Simulation summary

| formula | space group | system | functional | result | measured |
|---|---|---|---|---|---|
| Hf | P6/mmm, no. 191 | T = 300 K | r²SCAN | frequency below which heat is carried (50%) 93 cm-1; frequency below which heat is carried (90%) 122 cm-1 | - |
| SnTeSe4 | P2/m, no. 10 | - | r²SCAN+rVV10 | mean phonon frequency 123 cm-1; Debye temperature of the mean phonon frequency 236 K; widest phonon gap 0 cm-1; zero point energy 22.9 meV/atom; isochoric specific heat at 298 K 0.257 J/(g K) | - |
| catamarcaite Cu6GeWS8 | - | - | r²SCAN | formation energy -0.48 eV/atom | - |
| AgS2 | C2/m, no. 12 | T = 600 K | r²SCAN+rVV10 | lattice thermal conductivity 1.5 W/(m K); isotopically pure lattice thermal conductivity 1.5 W/(m K); lattice thermal conductivity in 100 nm grains 1.3 W/(m K); lattice thermal diffusivity 0.76 mm²/s; isochoric heat capacity 1.93 MJ/(m³ K); heat capacity weighted anharmonic linewidth percent of frequency 6.5 | - |
| Mn3PdO8 | R-3m, no. 166 | - | r²SCAN+U+rVV10 | highest phonon frequency 672 cm-1; highest longitudinal phonon frequency at gamma 672 cm-1; mean phonon frequency 437 cm-1; Debye temperature of the mean phonon frequency 838 K; widest phonon gap 0 cm-1; zero point energy 81.3 meV/atom | - |
| NiTi3V2(PO4)6 | R3 | at 600 K | r²SCAN+U | frequency below which heat is carried in 100 nm grains (50%) 71 cm-1; frequency below which heat is carried in 100 nm grains (90%) 200 cm-1 | - |
| C6H12CaO14P2 | P-1, no. 2 | electrons in the conduction band | HSE06 + spin-orbit coupling | highest power factor over relaxation time (300 K) 6.3 ×10¹⁰ W/(m K² s); highest power factor over relaxation time (600 K) 10 ×10¹⁰ W/(m K² s); highest power factor over relaxation time (900 K) 11 ×10¹⁰ W/(m K² s) | - |
| CaLa2Te4 | I-42d, no. 122 | - | r²SCAN+rVV10 and r²SCAN | largest shear thickness coupling k2 1.9 %; largest clamped film e31f 0.39 C/m²; largest harvesting figure 0.75 GPa | - |
| Sr2ScF7 | P21/c, no. 14 | T = 300 K | r²SCAN | median free path (heat carriers) 14 nm; median speed (heat carriers) 2.8 km/s; median lifetime (heat carriers) 4.4 ps | - |
| CuAu-ordered CuAlSe2 | P-4m2, no. 115 | - | HSE | electronic permittivity 5.84; refractive index 2.42; birefringence 0.249; reflectance below the gap 0.172; electronic polarisability 12.5 Å³ per formula unit | CuAlSe2 (chalcopyrite, I-42d): electronic permittivity = 6.3 (from refractive index squared), refractive index = 2.6 |
| NdHO | P4/nmm, no. 129 | - | r²SCAN | mean longitudinal polar phonon 85 meV | - |
| Sr2CdAs2 | Cmc21, no. 36 | p-type carriers | HSE06 + spin-orbit coupling | highest power factor over relaxation time (with a coefficient of at least 100 microvolt per K, 300 K) 4.3 ×10¹⁰ W/(m K² s) | - |